{"formula": "hcp lutetium (10-10)/cubic calcium sulfide (100) junction", "xc": "r²SCAN+rVV10", "shortest interfacial contact distance [Å]": 2.69, "interface dipole potential step ΔV [eV]": 1.47}
{"formula": "fcc gold (100)/cubic yttrium phosphide (100) junction", "xc": "r²SCAN+rVV10", "ideal work of separation (W_sep) [J/m^2]": 1.70, "shortest interfacial contact distance [Å]": 2.49, "contact potential difference Φ(Au) − Φ(YP) [eV]": 1.14}